Computed values

| crystal | space group | case | theory | result |
|---|---|---|---|---|
| lanthanum yttrium oxide | #12 | -2% biaxial strain in the (001) plane | r²SCAN | hole effective mass (harmonic mean over directions) 1.906 mₑ; elastic strain energy 10.94 meV atom⁻¹; average in-plane normal stress (+ tensile, − compressive) -5.701 GPa |
| TiGe2O6 | #21 | - | PBE | formation enthalpy -2.07 eV atom⁻¹ |
| Mn3Ni3AsP2 | #174 | -1.2% biaxial strain in the (0001) plane | SevenNet-0 (machine-learned potential) | volume 11.8 Å3/atom |
| B2 ZrCu | - | -1.5% biaxial strain in the (001) plane | EAM (force field) | volume 16.1 Å3/atom |